First-principles data

Compound; Method; Result
oxygen on the Ru(0001)-supported Pt monolayer following 30 L O₂ exposure at 200 K; the mean of r2SCAN and BEEF-vdW; "chemisorption energy of the last oxygen atoms added -0.368 eV; average adsorption energy per O atom -0.309 eV"
O* on the Ru(0001)-supported Re monolayer with -2% applied strain; BEEF-vdW (VASP, free layers: 2, layers: 4); "E_ads(O) at 1/4 ML -3.01 eV; differential Ead of O (θ from 1/4 to 1/2 ML) -2.96 eV; Δφ(θ = 1/4 ML) 0.14 eV; O–surface stretching frequency at 1/4 ML 542 cm^-1"
C migration along Se–Si⁴⁺–O (Se substituting for O) at the Si(001)/SiO₂ interface under -6.0% strain (model B, around site 13, Si–O–Si angles 138° and 131°); r2SCAN (CP2K, on a learned potential's structure, spin orbit: False); "E_form vs. the atom in crystalline Si 3.88 eV; ΔE of the hop 1.12 eV"
Cu Σ19(331) GB with Si substituting for Cu at the open site in the 2× supercell; PET-MAD (a learned potential); "average segregation energy per defect -0.0375 eV; grain boundary formation energy 0.891 J m-2; excess volume Vex 0.691 Å"
S-doped Cu Σ3(112) grain boundary (tight substitutional site, 2-fold cell); PET-MAD (a learned potential); "average segregation energy per defect -0.28 eV; excess volume Vex 0.608 Å"
Se for Si in plane 1 (site 3, with 3 Ti and 3 Si as neighbours) at a contact of amorphous Ti0.50Si0.50 on Si, sample 23; a tunnelling model on r2SCAN (VASP, relaxed); common logarithm of the specific contact resistance ρc in Ω·cm² -9.09
O₂ on O-precovered Au(111) (θO = 3/8 ML, O away from the pair); PET-MAD (a learned potential); "E_act (O₂ diss.) 1.3 eV; O₂ dissociative chemisorption energy 0.688 eV"
aluminum (111) surface with adsorbed O atoms; r2SCAN (VASP); "E_ads(O) at 1/4 ML -4.48 eV; differential Ead of O (θ from 1/4 to 1/2 ML) -4.98 eV; Δφ(θ = 1/4 ML) 0.26 eV; O–surface stretching frequency at 1/4 ML 398 cm^-1"
silicon contacted by amorphous Ti₀.₅₀Si₀.₅₀ (sample 9) with B in place of Si at site 4 of plane 4 (4 neighboring Si atoms); HSE06 + SOC; "segregation energy E_seg from the bulk -1.10 eV; shift in the Schottky barrier for electrons 0.573 eV"
oxygen on a monolayer of Pt on Os on Re(0001) at +4% strain; the mean of r2SCAN and BEEF-vdW; "E_ads(O) at 1/4 ML -0.951 eV; differential Ead of O (θ from 1/4 to 1/2 ML) -0.642 eV; adsorption energy E_ads of the O added between 1/2 and 1 ML 0.252 eV; O–surface stretching frequency at 1/4 ML 405 cm^-1; energy to exchange the top two layers with adsorbed oxygen -0.032 eV per atom"
B_Si at the a-Co₀.₅₀Si₀.₅₀/Si contact (sample 4, plane 1, site 3, neighbours: 3 Co, 2 Si); a tunnelling model on r2SCAN (VASP, relaxed); common logarithm of the specific contact resistance ρc in Ω·cm² -9.19
As_Ge substitutional defect with 5 Ti, 2 Ge and 1 Si neighbours in the a-Ti₀.₅₀(Si,Ge)0.50 contact layer on Si₀.₅Ge₀.₅ (site 11 of sample 11); a tunnelling model on r2SCAN (VASP, relaxed); common logarithm of the specific contact resistance ρc in Ω·cm² -8.66
Mo Σ3(112) GB + V_Mo (loose site) + V_Mo (tight site) in a 3× cell; PET-MAD (a learned potential); "average segregation energy per defect -0.143 eV; grain boundary formation energy 2.78 J m-2; excess volume Vex 0.648 Å"
amorphous Mo₀.₃₃Si₀.₆₇ contact on Si (sample 3) with Al at void site 2 of the film, next to 1 Mo and 5 Si atoms; PET-MAD (a learned potential, unrelaxed); segregation energy E_seg from the bulk 0.102 eV
the insertion of AlCl into ClH2Si-OH; CCSD(T) at the basis limit; "dissociation energy of the complex back to reactants 28.16 kJ mol⁻¹; insertion TS energy relative to isolated reactants 54.31 kJ mol⁻¹; energy change of the reaction -95.67 kJ mol⁻¹"
O* on the Cu(111)-supported Ni monolayer with +2.7% applied strain; PET-MAD (a learned potential); "E_ads(O) at 1/4 ML -4.05 eV; differential Ead of O (θ from 1/4 to 1/2 ML) -3.19 eV; adsorption energy E_ads of the O added between 1/2 and 1 ML -1.59 eV; O–surface stretching frequency at 1/4 ML 476 cm^-1"